DFT results

ZrNiAl-type LaPdSn, +3% [112̄0] uniaxial strain | DFT-PBEsol | D(E) averaged from about 0.2 eV below to about 0.2 eV above E_F: 0.283 states/eV per atom | strain energy: 6.050 meV per atom | applied uniaxial stress (σ > 0 for tension): 2.793 GPa
Rh₃In (Pm3̄m) | vdW-DF | D(E) averaged from about 0.2 eV below to about 0.2 eV above E_F: 1.303 states/eV per atom | mean magnitude of the group velocity on the Fermi surface: 2.741 10⁵ m/s
AgPd (P3m1) | DFT (LDA) | D(E) averaged from about 0.2 eV below to about 0.2 eV above E_F: 0.721 states/eV per atom | mean magnitude of the group velocity on the Fermi surface: 4.432 10⁵ m/s
Sc2Al2BiSb (I4mm) | r²SCAN+rVV10 | D(E) averaged from about 0.2 eV below to about 0.2 eV above E_F: 0.405 states/eV per atom
CoSi (C2/m) | DFT-r2SCAN | D(E) averaged from about 0.2 eV below to about 0.2 eV above E_F: 0.380 states/eV per atom | mean magnitude of the group velocity on the Fermi surface: 2.327 10⁵ m/s | G_VRH: 114.8 GPa | Young's modulus (Voigt–Reuss–Hill average): 296.7 GPa | relative energy vs. the P213 polymorph: 98.60 meV per atom | isotropic Poisson ratio (VRH): 0.292
Ti₃Pt (Pm3̄n), biaxially strained by -1% in the (111) plane | MS2 | D(E) averaged from about 0.2 eV below to about 0.2 eV above E_F: 1.192 states/eV per atom
InCdAs₂ (P2/m) | DFT-r2SCAN | D(E) averaged from about 0.2 eV below to about 0.2 eV above E_F: 0.389 states/eV per atom | mean magnitude of the group velocity on the Fermi surface: 7.404 10⁵ m/s | direction-averaged ω_p: 5.906 eV | direction-averaged resistivity scaling figure of merit (ρ_0λ): 14.16 10⁻¹⁶ Ω m²
layered LiMoO₂ (R3̄m), at 2 gigapascals | revTPSS | D(E) averaged from about 0.2 eV below to about 0.2 eV above E_F: 0.245 states/eV per atom | mean magnitude of the group velocity on the Fermi surface: 6.493 10⁵ m/s